compound, space group, case, theory, remark, result
In5SnSb3Te, P1, -3.6% uniaxial strain along [010], PET-OMat-S (machine-learned potential), -, volume 37 Å³/atom
InClBr₂, Cm, -, MS0, doubtful: it includes the strain energy of another functional's geometry, formation energy -1.0 eV/atom
AuGeAs₂, C2/m, +3% biaxial strain in the (100) plane, HSE06, -, "density of states within about 0.2 eV of the Fermi level 0.247 states/eV per atom; mean Fermi velocity 10.23 10⁵ m/s; energy relative to the unstrained cell 16.41 meV/atom; mean in-plane stress, positive in tension 4.073 GPa"
PoSe₂, P-1, -, SCAN, -, computed band gap 0.6 eV
MgWS₄, P2/c, -4.5% biaxial strain in the (100) plane, PET-MAD-S 1.6 (machine-learned potential), -, volume 19 Å³/atom
HgCd₅S₃Se₃, P3m1, -, r²SCAN+D3(BJ), -, formation energy -0.7 eV/atom
gamma-triphosphorus pentanitride, Imm2, -1% uniaxial strain along [100], HSE06, -, computed smallest direct gap 4.907 eV
Nb3Sb, Pm-3n, at 8 GPa, PBEsol, -, shear modulus (Hill average) 103.0 GPa; Young's modulus (Hill average) 267.8 GPa; elastic constant C11 394.6 GPa; elastic constant C12 136.0 GPa; elastic constant C44 88.49 GPa; Poisson's ratio (Hill average) 0.299